Calculated properties

With r2SCAN, we obtain for CdCe<sub>2</sub>N<sub>2</sub>Te<sub>2</sub> in #137 a Bader volume averaged over Ce sites of 18.5 Å^3, a Bader volume averaged over Cd sites of 23.1 Å^3, a Bader volume averaged over N sites of 13.3 Å^3 and a Bader volume averaged over Te sites of 39.3 Å^3. Calculations on CaCoSi2 in Cmcm with r2SCAN yield a Bader volume averaged over Ca sites of 13.4 Å^3, a Bader volume averaged over Co sites of 15.2 Å^3 and a Bader volume averaged over Si sites of 18.5 Å^3.